Simulation summary

In2NAs in #156 by AM05 (remark: doubtful: it includes the strain energy of another functional's geometry) → ΔEf 0.08 eV atom⁻¹
hafnium tantalum carbide (HfTa2C3) in #164 by PET-OMat-S (machine-learned potential) → ΔEf -0.80 eV atom⁻¹
yttrium scandium tantalum oxide (YScTa2O8) in #3 by r2SCAN+rVV10 (remark: doubtful: it includes the strain energy of another functional's geometry) → ΔEf -3.59 eV atom⁻¹
GaAlIn4As4Sb2 in #5 by AM05 (remark: doubtful: it includes the strain energy of another functional's geometry) → ΔEf -0.17 eV atom⁻¹
hafnium tantalum carbide (Hf2TaC3) in #139 by DFT (PBEsol) → ΔEf -0.91 eV atom⁻¹
Pd3TaTi2Si2Ge in #6 by DFT (r2SCAN) → ΔEf -0.71 eV atom⁻¹
Pd3PtS4 in Fmmm by r2SCAN+rVV10 → ΔEf -0.52 eV atom⁻¹
indium gallium aluminum arsenide (InGaAlAs3) in #156 by DFT (PBE) (remark: doubtful: it includes the strain energy of another functional's geometry) → ΔEf -0.33 eV atom⁻¹